Simulation summary

Calculations on a Bi-for-Sb substitution in tetragonal CuMnSb (I-4m2) (1 out of 8) with PET-OMat-S (machine-learned potential) (remark: doubtful) yield a substitutional energy of 0.59 eV.
Calculations on Co substituting for Ni in B2 NiAl (Pm-3m) (1 in 16) with PBE yield a substitutional energy of 0.21 eV.
Calculations on a Co-for-Ni substitution in orthorhombic PtNiSi (Imm2) (doped at 1 in 8, biaxially strained by +3% in the (110) plane) with MACE-MPA-0 (machine-learned potential) yield a substitutional energy of 0.27 eV.
Calculations on a Br-for-S substitution in hexagonal TaWS2Se2 (P-6m2) (1 out of 8) with RPBE (remark: doubtful: it includes the strain energy of another functional's geometry) yield a substitutional energy of 1.64 eV.
Calculations on a vanadium-for-Ti substitution in trigonal TiSnSe4 (P3m1) (1 out of 4) with PBE+D3(BJ) yield a substitutional energy of 1.66 eV.
Calculations on Ga substituting for Si in CrSiTe3 (R-3) (1 in 6) with SevenNet-l3i5+D3(BJ) (machine-learned potential) yield a substitutional energy of -0.17 eV.
Calculations on a Fe-for-Cr substitution in rhombohedral TiCrC2 (R-3m) (1 out of 7) with PBEsol yield a substitutional energy of 1.05 eV.
Calculations on Cd on a lattice site in body-centered tetragonal In (1 out of 27) with LDA (remark: doubtful: it includes the strain energy of another functional's geometry) yield a substitutional energy of 0.16 eV.
Calculations on a Ga-for-Sn substitution in trigonal HfSnS2Se2 (P3m1) (1 out of 4) with rev-vdW-DF2 yield a substitutional energy of 0.26 eV.
Calculations on a La-for-Y substitution in tetragonal YScCo4B4 (P4/mmm) (1 out of 4) with r2SCAN+SOC (remark: doubtful: it includes the strain energy of another functional's geometry) yield a substitutional energy of 0.84 eV.
Calculations on a Br-for-Te substitution (next to 3 W) in hexagonal ordered W0.5Mo0.5Te2 (P-6m2) (doped at 1 in 16, biaxially strained by +1% in the (0001) plane) with LDA (remark: doubtful: it includes the strain energy of another functional's geometry) yield a substitutional energy of 0.24 eV.
With MACE-MPA-0 (machine-learned potential), we obtain for an I-for-S substitution (next to 3 Ta) in trigonal TaMoS2Se2 (P3m1) (1 out of 8) (remark: doubtful: it includes the strain energy of another functional's geometry) a substitutional energy of 0.96 eV.
Calculations on C substituting for N (next to 4 Hf and 2 Ti) in Hf2ZrTiN4 (Pmmm) (1 in 16) with MACE-MPA-0 (machine-learned potential) yield a substitutional energy of 1.24 eV.
With r2SCAN+rVV10, we obtain for an Al-for-Pb substitution in trigonal Pb2Bi2Te5 (P-3m1) (1 out of 8) a substitutional energy of 0.35 eV.
Calculations on a N-for-O substitution (site 2 of 3) in beta-Li3PO4 (1 out of 16) with r²SCAN yield a substitutional energy of 5.38 eV.
Calculations on a Ni-for-Co substitution in cubic MnCoTe (F-43m) (1 out of 8) with PBEsol yield a substitutional energy of -0.06 eV.
With r2SCAN+D3(BJ), we obtain for a B-for-C substitution in minrecordite (CaZnC2O6) (1 out of 8) a substitutional energy of -0.68 eV.
With PBE, we obtain for a Nb-for-W substitution in tetragonal WReO6 (P4/mmm) (1 out of 4) (remark: doubtful: it includes the strain energy of another functional's geometry) a substitutional energy of -0.82 eV.
With MACE-MPA-0+D3(BJ) (machine-learned potential), we obtain for a Zn-for-In substitution in trigonal In2GaAl3N6 (P31m) (1 out of 6) a substitutional energy of 0.22 eV.
Calculations on Cd on a lattice site in hexagonal close-packed Al (1 out of 48) with r²SCAN yield a substitutional energy of 0.93 eV.
Calculations on a Ge-for-Al substitution in orthorhombic AlB2P3 (Cmc2_1) (1 out of 12) with PET-OMat-S (machine-learned potential) yield a substitutional energy of 1.15 eV.
Calculations on a W-for-Na substitution in tetragonal NaFeAs (P4/nmm) (1 out of 8) with WC (remark: doubtful: it includes the strain energy of another functional's geometry) yield a substitutional energy of 2.32 eV.
With TPSS, we obtain for a Ge-for-Al substitution in tetragonal NaAlSi (P4/nmm) (1 out of 8) (remark: doubtful: it includes the strain energy of another functional's geometry) a substitutional energy of 0.59 eV.
With PBEsol, we obtain for an Ag-for-Cu substitution (site 2 of 2) in monoclinic MgCuO2 (P2_1/m) (1 out of 8) a substitutional energy of 1.01 eV.